Computed values

formula	system	functional	remark	binding energy (positive if bound) relative to interstitial H 5.0 Å into the Al0.25Ga0.75N (Fermi level at the VBM of GaN) [eV]	binding energy (positive if bound) relative to interstitial H 5.0 Å into the Al0.25Ga0.75N (Fermi level at mid-gap of GaN) [eV]
O on N's site with added H near the interface of pseudomorphic Al0.25Ga0.75N on GaN(0001)	3.4 Å into the Al0.25Ga0.75N from interface 1, the Ga face, (0001), of GaN against Al0.25Ga0.75N	HSE06	one site in one model; its depth differs with its charge; not checked against measurements	-0.19	-0.19